DFT results

HSE06, on the structure from r2SCAN gives Y5Ru2O12 in C2/m a high-frequency dielectric constant of 5.27.

r²SCAN predicts that monoclinic Gd3LuTa12O36 in Cm (remark: the magnetic order is undecided) has a magnetic moment per atom of 0.13 μ_B/atom.

PBEsol gives the orthorhombic YWC2 (101) surface in Pnma a surface energy γ of 2.02 J/m2.

r²SCAN predicts that orthorhombic Sc2TaC3 in Immm has a mean atomic volume of 11.9 Å³ per atom.